Calculated properties

compound & case & theory & remark & d_Co-H [angstrom] & lower end of the Co–Co bond-length range [angstrom] & Co-Co bond length (max) [angstrom] & surface–adsorbate Co–Si bond length [angstrom] \\
\hline
clean Co(0001) & surface Co atom (bonded to H and 9 Co, and to Si of the adsorbate; 0.1 Å above the adsorbate-free surface's top heavy atom) beside reacted SiHCl3 (split into Cl2Si (on Co), H (on Co) and Cl (on Co)), surface coverage 1.19 nm⁻² & r2SCAN+rVV10 & other products may be lower & 1.65 & 2.45 & 2.51 & 2.28 \\